Computed values

With r2SCAN ΔSCF, we obtain for amorphous In-Zn-O with In:Zn = 1:1 (defect-free, quenched sample 6) (remark: such values missed their lab check; a learned potential made the glass) a change in the mean binding-energy difference O 1s less In 3d (relative to crystalline In2O3) of -0.06 eV and a change in the mean binding-energy difference O 1s less Zn 2p (relative to crystalline ZnO) of -0.55 eV.